DFT results

r2SCAN+rVV10 predicts that Ag(001) on Ti-ended Ti2SC(0001) (211 MAX structure) has a W<sub>sep</sub> of 3.28 J m⁻², a W<sub>adh</sub> (upper limit 2 × metal surface energy) of 2.59 J m⁻², a wetting angle θ of 0 degrees and an interfacial distance of 2.31 Å. r2SCAN+rVV10 gives Pm-3m FeCo(110) on a P4<sub>2</sub>/ncm AuBr(001) substrate (remark: this method failed a lab check: work of separation) a W<sub>sep</sub> of 0.773 J m⁻². r2SCAN+rVV10 gives Cmcm Sr<sub>3</sub>Sn<sub>2</sub>O<sub>7</sub>(001) on an I-42d CuInSe<sub>2</sub>(103) substrate a W<sub>sep</sub> of 1.35 J m⁻², a minimum distance across the interface d<sub>min</sub> of 2.06 Å and an interface dipole potential of -0.871 eV. G0W0 from r2SCAN (with r2SCAN's spin-orbit coupling added) gives gamma-lead orthovanadate a calculated smallest direct gap from G0W0 with spin-orbit coupling of 4.44 eV and a calculated G0W0+SOC direct–fundamental gap difference of 0.18 eV. r2SCAN+rVV10 gives C2/m NbAs2(20-1) on P21/c Ba3As14(001) a minimum distance across the interface d<sub>min</sub> of 2.41 Å and an interface dipole potential of 0.145 eV. HSE06 with r2SCAN's spin-orbit shift predicts that InOBr on HfSe2 has a calculated energy gap of HfSe<sub>2</sub> of 1.13 eV and a calculated energy gap of InOBr of 3.65 eV. r2SCAN with HSE06 band edges gives the Cu/Si(001) contact a Schottky barrier to the conduction band of 0.502 eV and a Schottky barrier to the valence band of 0.617 eV. Experiment gives Cu on Si a Schottky barrier for electrons of 0.61 eV (n-type Si, polycrystalline metal, (111) and (100) faces; UHV samples give higher barrier, I-V) and a Schottky barrier for holes of 0.46 eV (p-type, etched surface). r2SCAN+rVV10 gives P-3m1 HfSe<sub>2</sub>(0001) on a F-43m BAs(110) substrate a W<sub>sep</sub> of 0.271 J m⁻², a minimum distance across the interface d<sub>min</sub> of 3.56 Å and an interface dipole potential of -0.0249 eV.